{"formula": "Gd/F co-substituted polar orthorhombic HfO2, Gd at 12.5% of the cation sublattice and F at 6.25% of the anion sublattice", "case": "σ = 0, one Hf28Gd4O60F4 SQS supercell, coherent polarization reversal with polar/spacer layer exchange", "xc": "DFT-LDA", "remark": "not checked against measurements; another path to the same state is lower", "ferroelectric switching energy barrier [meV per formula unit]": 153.0}
{"formula": "polar orthorhombic (Pca21) ZrO2 with Ce on 12.5% of the cation sites", "case": "(111) film, -2% biaxial strain, Zr28Ce4O64 SQS cell, homogeneous polarization switching via Pbcm with O crossing the cation planes", "xc": "HSE06 on r²SCAN+rVV10 geometries", "remark": "not checked against measurements", "ferroelectric switching energy barrier [meV per formula unit]": 151.8}
{"formula": "polar orthorhombic Hf0.5Zr0.5O2 (space group 29) with cation-site Ca at 6.25% and compensating O vacancies on 3.12% of the O sublattice", "case": "(001) film, 0% biaxial strain, Hf15Zr15Ca2O62 SQS cell, homogeneous polarization switching via Pbcm with O crossing the cation planes", "xc": "r2SCAN meta-GGA", "remark": "not checked against measurements", "ferroelectric switching energy barrier [meV per formula unit]": 153.5, "relative energy of the reversed state (initial state = 0, dopants not redistributed) [meV per formula unit]": 1.3, "spontaneous polarisation along c, taken as half the switched charge [μC cm⁻²]": 65.0}
{"formula": "wurtzite AlN with Zn on 25% of the cation sites and Mo on 8.33% of the cation sites", "case": "stress-free, one quasi-random Al32Zn12Mo4N48 cell, uniform polarization reversal through the layered hexagonal structure", "xc": "DFT-LDA", "remark": "not checked against measurements; an electronic state is unsure; a structure has almost no gap, so the k-mesh may be too coarse", "ferroelectric switching energy barrier [meV per formula unit]": 165.0, "relative energy of the reversed state (initial state = 0, dopants not redistributed) [meV per formula unit]": 18.8}
{"formula": "Ca and Hf co-doped wurtzite Al0.67Sc0.33N (8.33% and 8.33% of cation sites, respectively)", "case": "fully relaxed, one Al24Sc16Hf4Ca4N48 SQS, lowest unconstrained polarization switching pathway found for 48 f.u.", "xc": "DFT-LDA", "remark": "not checked against measurements", "ferroelectric switching energy barrier [meV per formula unit]": 13.7}
{"formula": "Zn and Sn co-doped wurtzite GaN (25% and 25% of cation sites, respectively)", "case": "fully relaxed, one Ga24Zn12Sn12N48 SQS, lowest unconstrained polarization switching pathway found for 48 f.u.", "xc": "DFT (PBEsol)", "remark": "not checked against measurements", "ferroelectric switching energy barrier [meV per formula unit]": 98.6}
{"formula": "polar orthorhombic HfO2 (space group 29) with cation-site In at 6.25% and compensating O vacancies on 1.56% of the O sublattice", "case": "(111) thin film, 0% epitaxial strain, one Hf30In2O63 SQS supercell, lowest unconstrained path found for ferroelectric switching of 32 f.u.", "xc": "r²SCAN+rVV10", "remark": "not checked against measurements", "ferroelectric switching energy barrier [meV per formula unit]": 56.7}
{"formula": "Ca and Ti co-doped wurtzite AlN (16.7% and 16.7% of cation sites, respectively)", "case": "Al32Ca8Ti8N48 SQS (one configuration), (0001) film strained biaxially by -1%, homogeneous +P to -P or reverse switching through the layered hexagonal structure", "xc": "r²SCAN+rVV10", "remark": "not checked against measurements", "ferroelectric switching energy barrier [meV per formula unit]": 404.0, "relative energy of the reversed state (initial state = 0, dopants not redistributed) [meV per formula unit]": -5.6, "spontaneous polarisation along c, taken as half the switched charge [μC cm⁻²]": 124.0}
{"formula": "polar orthorhombic (Pca21) Hf0.5Zr0.5O2 with Sc on 12.5% of the cation sites and compensating vacancies on 3.12% of the O sites", "case": "(111) film at +2% biaxial strain, one quasi-random Hf14Zr14Sc4O62 cell, uniform polarization reversal through the tetragonal structure", "xc": "r2SCAN meta-GGA", "remark": "not checked against measurements; the polar phase is strongly distorted", "ferroelectric switching energy barrier [meV per formula unit]": 13.8, "relative energy of the reversed state (initial state = 0, dopants not redistributed) [meV per formula unit]": 3.9, "spontaneous polarisation along c, taken as half the switched charge [μC cm⁻²]": 33.0}
{"formula": "wurtzite-type BeO with magnesium substituted on 16.7% of the cation sites", "case": "fully relaxed, one Be40Mg8O48 SQS, lowest unconstrained polarization switching pathway found for 48 f.u.", "xc": "HSE06 on r²SCAN+rVV10 geometries", "remark": "not checked against measurements", "ferroelectric switching energy barrier [meV per formula unit]": 35.4}
{"formula": "Sr,Ta-codoped polar orthorhombic Hf0.5Zr0.5O2 (Pca2₁) with 6.25% Sr and 12.5% Ta on the cation sites", "case": "fully relaxed, one Hf13Zr13Ta4Sr2O64 SQS, lowest unconstrained polarization switching pathway found for 32 f.u.", "xc": "HSE06 on r²SCAN+rVV10 geometries", "remark": "not checked against measurements", "ferroelectric switching energy barrier [meV per formula unit]": 21.7}
{"formula": "polar orthorhombic HfO2 (space group 29) with cation-site Y at 6.25% and compensating O vacancies on 1.56% of the O sublattice", "case": "(111) film, 0% biaxial strain, Hf30Y2O63 SQS cell, homogeneous polarization switching via Pbcm with O crossing the cation planes", "xc": "r²SCAN+rVV10", "remark": "not checked against measurements", "ferroelectric switching energy barrier [meV per formula unit]": 165.1, "relative energy of the reversed state (initial state = 0, dopants not redistributed) [meV per formula unit]": 3.1, "spontaneous polarisation along c, taken as half the switched charge [μC cm⁻²]": 67.5, "OOP spontaneous polarization [μC cm⁻²]": 39.2}